DFT results

| compound | space group | method | bulk modulus [GPa] |
|---|---|---|---|
| MgCu2F8 | I422 | PET-MAD-S 1.6 (machine-learned potential) | 55 |